Computed values

| compound | system | method | result |
|---|---|---|---|
| TS3 for Si–Ge bond cleavage in SiHF2-GeH3 (SiGe cluster model) by aqueous HF2⁻ | 3 further explicit waters, etchant at 1 mol/L, associative path; at this point: Si-Ge breaks | B3LYP-D4/C-PCM | Si-Ge bond distance (bond to the leaving group) 3.332 Å; imaginary-mode frequency ν_i (magnitude) 64 1/cm |
| the intermediate in the aqueous oxidation of the Si-Ge bond of SiH-Ge at a corner of a ten-atom cage cut from silicon and capped with H, as on a (111) face, with Si elsewhere (a cluster model of SiGe) by HO2⁻ | 3 further explicit waters, etchant at 1 mol/L, multistep oxidation; at this point: adduct | B3LYP-D4/C-PCM | Si-Ge bond distance (bond to the leaving group) 2.868 Å; Si–O bond distance (new bond) 1.797 Å; angle of the new bond relative to the bond to the leaving group 175 ° |
| intermediate IM2 in the Si-Ge bond-breaking reaction of OH⁻(aq) with the SiGe model cluster SiH(GeH3)(OH)-GeH3 | 3 further explicit waters, etchant at 1 mol/L, associative path; at this point: with the bond broken and a new group on the center | B3LYP-D4/C-PCM | Si-Ge bond distance (bond to the leaving group) 4.141 Å |
| second transition state in the aqueous oxidation of the Si-Ge bond of Si(OSiH3)(GeH3)2-GeH3 (a cluster model of SiGe under its native oxide) by HO2⁻ | 3 further explicit waters, etchant at 1 mol/L, multistep oxidation; at this point: Ge-O forms, Si-Ge breaks, O-O breaks and H transfer | B3LYP-D4/C-PCM | Si-Ge bond distance (bond to the leaving group) 2.576 Å; imaginary-mode frequency ν_i (magnitude) 391 1/cm |